Computed values

H_i close to the Ge(001)–GeO<sub>2</sub> boundary, 3.7 Å into the amorphous GeO2 from interface 1, bonded to 1 O at charge +1, bonded to 1 O at charge -1; HISS (remark: one site in one model; shallow levels aren't counted; the H stays a proton, with its electrons on the stack's own atoms); equilibrium charge state at E<sub>F</sub> = E<sub>VBM</sub> of Ge: 1 e; stable charge state at the Ge CBM: 0.00 e
Ge dangling bond back-bonded to three Ge atoms near the Al<sub>2</sub>O<sub>3</sub>/Ge(001) interface, 0.5 Å into the Ge from interface 2, the lower (001) face of Ge against Al2O3; TASK (remark: one site in one model; shallow levels aren't counted); equilibrium charge state at E<sub>F</sub> = E<sub>VBM</sub> of Ge: 0.00 e; stable charge state at the Ge CBM: -1 e
trivalent Ge center back-bonded to two Ge atoms and one O atom near the Ge(001)/HfO<sub>2</sub> interface, 0.3 Å into the Ge from interface 2, the lower (001) face of Ge against HfO2; HISS (remark: one site in one model; shallow levels aren't counted); equilibrium charge state at E<sub>F</sub> = E<sub>VBM</sub> of Ge: 0.00 e; stable charge state at the Ge CBM: -1 e